According to G0W0@r²SCAN + r²SCAN relaxation energies, the point defect S_O in zirconium orthosilicate (I41/amd, tetragonal) (remark: the host's gap may be too narrow; not converged with the cell's size; not checked against measurements) has a (+2/0) charge transition level above the VBM of 1.97 eV.

According to HSE06 + one-dimensional multiphonon theory, interstitial H next to interstitial O in β-Ga2O3 (C2/m) (net spin 1 μB at charge 0 and 0 μB at charge -1, in a metastable form at charge -1) (remark: one charge is never the lowest (negative U); the host also self-traps holes; from an extrapolated curve; other routes probably dominate; such values missed their lab check badly, and real capture can be far faster) has a σp (direct multiphonon, 300 K, q = -1) of 8e-16 cm², a σp (direct multiphonon, 150 K, q = -1) of 8.4e-16 cm², a σp (direct multiphonon, 450 K, q = -1) of 1e-15 cm², a direct multiphonon rate coefficient for hole capture at room temperature into the defect with initial charge q = -1 of 4.8e-09 cm³/s and an apparent activation energy Eσ for hole capture at charge -1, from the cross-section near 300 K of 0.01 eV.

At the G0W0@ωB97X-D3(BJ)//ωB97X-D3(BJ) level, gaseous SiPh (name: phenylsilicon) (remark: not checked against measurements) shows an EB of occupied level 1 (numbered from the HOMO, degenerate levels grouped) of 7.0 eV, an EB of occupied level 2 (numbered from the HOMO, degenerate levels grouped) of 9.3 eV, an EB of occupied level 3 (numbered from the HOMO, degenerate levels grouped) of 9.6 eV, an EB of occupied level 4 (numbered from the HOMO, degenerate levels grouped) of 9.7 eV, an EB of occupied level 5 (numbered from the HOMO, degenerate levels grouped) of 12.4 eV and an EB of occupied level 6 (numbered from the HOMO, degenerate levels grouped) of 12.8 eV.

According to TASK on r²SCAN geometries, anatase TiO2 (I41/amd) doped with Ta on 1.56% of the Ti sites (4.6×10²⁰ cm⁻³) (periodic dopants in the neutral charge state, lattice vectors of the r2SCAN-relaxed undoped host, spin-orbit effects omitted) (remark: not checked against measurements) has a calculated bandgap of the undoped material of 2.993 eV.